First-principles data

With rev-vdW-DF2 with HSE06 band edges, we obtain for the point defect Rh_{Ge} in GeSi₃ (P4̄m2) (ordered alloy, chemical potentials referenced to the elemental phases) (remark: not checked against measurements) an E_form (EF at midgap) of 0.38 eV and a lowest-formation-energy charge state at midgap of 1 e.